Calculated properties

formula & method & remark & thermochemical threshold energy at 0 K [eV] \\
\hline
gas-phase dissociative electron attachment e⁻ + BCl(OH)2 → BCl(OH)⁻ (as loosely held pieces) + OH & r2SCAN-D4//ωB97X-D3(BJ) & not checked against measurements & 4.31 \\